Computed values

- MoP (space group P-6m2), +1.6% uniaxial strain along [0001], other dimensions held: PET-OMAD-S (machine-learned potential) energy relative to the unstrained cell 4.704 meV/atom, uniaxial stress, positive in tension 6.568 GPa